{"formula": "KGdSSe", "sg": "R3m", "xc": "LC-ωPBE", "largest single-site spin moment (m_max) [μB]": 6.825}
{"formula": "MoReTe4", "sg": "P-6m2", "xc": "LDA", "largest single-site spin moment (m_max) [μB]": 0.000}
{"formula": "GdVO₄ (gadolinium vanadate)", "sg": "I4₁/amd", "case": "-0.8% [001] uniaxial strain", "xc": "MVS", "largest single-site spin moment (m_max) [μB]": 6.744}
{"formula": "Ba2MnP2O8", "sg": "C2/m", "case": "-0.8% biaxial strain in the (001) plane", "xc": "PBEsol", "largest single-site spin moment (m_max) [μB]": 4.167, "strain energy [meV per atom]": 0.970, "average in-plane normal stress (+ tensile, − compressive) [GPa]": -1.218}
{"formula": "NpBr₃ (neptunium tribromide)", "sg": "P6₃/m", "case": "(0001)-plane biaxial strain: +0.8%", "xc": "HSE06", "largest single-site spin moment (m_max) [μB]": 3.841, "strain energy [meV per atom]": 0.356, "average in-plane normal stress (+ tensile, − compressive) [GPa]": 0.227}
{"formula": "MnO (manganese(II) oxide)", "sg": "Cm", "xc": "HSE06", "largest single-site spin moment (m_max) [μB]": 4.451, "experiment": "MnO (Fm-3m): ordered moment 5 μB (for Mn, neutron diffraction)"}
{"formula": "V₂Pt₂Se₇Te", "sg": "P3m1", "case": "magnetic moments reversed on every other (10-10) plane", "xc": "N12-SX", "largest single-site spin moment (m_max) [μB]": 1.431}
{"formula": "KAgRuCl₆", "sg": "P312", "xc": "PBEsol+SOC", "largest single-site spin moment (m_max) [μB]": 1.227, "maximum absolute local orbital moment [μB]": 0.140}
{"formula": "Cu₂MnCl₄", "sg": "I-4", "xc": "PBEsol+SOC", "largest single-site spin moment (m_max) [μB]": 4.310, "maximum absolute local orbital moment [μB]": 0.004}
{"formula": "CuOF", "sg": "C2/m", "xc": "r2SCAN+D3(BJ)", "largest single-site spin moment (m_max) [μB]": 0.420}
{"formula": "CoRhBr₆", "sg": "R-3", "xc": "HSE06", "largest single-site spin moment (m_max) [μB]": 2.618}
{"formula": "Zr₂VS₄Te₂", "sg": "Cm", "xc": "HSE06+D3(BJ)", "largest single-site spin moment (m_max) [μB]": 1.777}
{"formula": "Cs2FeBrF6", "sg": "I4/mmm", "case": "spins ferromagnetic", "xc": "r2SCAN", "largest single-site spin moment (m_max) [μB]": 4.218}
{"formula": "VHfSe₃Te", "sg": "Pm", "xc": "HSE06+D3(BJ)", "largest single-site spin moment (m_max) [μB]": 1.784}
{"formula": "CaMnSb₂", "sg": "P4/nmm", "case": "(001)-plane biaxial strain: -1.5%", "xc": "PBEsol", "largest single-site spin moment (m_max) [μB]": 3.409, "strain energy [meV per atom]": 4.092, "average in-plane normal stress (+ tensile, − compressive) [GPa]": -1.847}
{"formula": "MgZnV2O6", "sg": "Amm2", "case": "spins 120° spiral", "xc": "PBEsol+U", "largest single-site spin moment (m_max) [μB]": 0.741, "energy with respect to the calculation started from parallel spins [meV per V atom]": 0.244}
{"formula": "LaCrCl2F4", "sg": "I4/mmm", "case": "+2% biaxial strain in the (001) plane, other dimensions held", "xc": "r2SCAN+rVV10", "largest single-site spin moment (m_max) [μB]": 2.561, "element-resolved orbital moment for the most magnetic element [μB]": -0.031, "strain energy [meV per atom]": 10.84, "average in-plane normal stress (+ tensile, − compressive) [GPa]": 3.603}
{"formula": "BaSrCrNbO6", "sg": "F-43m", "case": "spins alternating (111) planes", "xc": "r2SCAN", "largest single-site spin moment (m_max) [μB]": 2.756, "ΔE vs. ferromagnetic start [meV per Cr atom]": -27.11}
{"formula": "Fe₂P₂O₇ (ferrous pyrophosphate)", "sg": "C2/m", "case": "+1% [010] uniaxial strain", "xc": "HSE06", "largest single-site spin moment (m_max) [μB]": 3.728, "strain energy [meV per atom]": 0.338, "uniaxial stress σ (positive in tension) [GPa]": 1.232}
{"formula": "TiNb₂Mn₃", "sg": "P4/mmm", "case": "+3.6% [001] uniaxial strain", "xc": "LDA", "largest single-site spin moment (m_max) [μB]": 0.000}
{"formula": "ScVB₂O₆", "sg": "R-3", "xc": "Hartree-Fock", "largest single-site spin moment (m_max) [μB]": 1.667}
{"formula": "HgMn₆Te₇", "sg": "I-4m2", "xc": "r2SCAN", "largest single-site spin moment (m_max) [μB]": 4.485}
{"formula": "double perovskite Ba₂GdSbO₆", "xc": "SCAN+rVV10", "largest single-site spin moment (m_max) [μB]": 6.826}
{"formula": "C₁₂H₂₄MnN₆O₂S₄", "sg": "P2₁/c", "case": "at p = 4 GPa", "xc": "rVV10", "remark": "doubtful: the cell isn't fully relaxed", "largest single-site spin moment (m_max) [μB]": 4.136}